DFT results

Mg2Rh4ZnSi (P4/mmm); GGA-PBEsol; formation enthalpy -0.6 eV per atom
InAl$_{2}$BN$_{4}$ (P$\bar{4}$2m), +3% biaxial strain parallel to (001), zero out-of-plane strain; HSE06; calculated E$_{g}$ (direct) 2.877 eV
Ge$_{2}$C$_{3}$ (C2/m); HSE06; ρ 5.622 g cm⁻³; average nearest-neighbor distance ⟨d$_{NN}$⟩ 1.761 angstrom; unit cell dimension a 15.75 angstrom; lattice constant b 3.113 angstrom; cell length c 4.549 angstrom; conventional unit-cell parameter β 106.2 °
InAl$_{2}$P$_{2}$As (I$\bar{4}$m2); GGA-PBEsol; formation enthalpy -0.4 eV per atom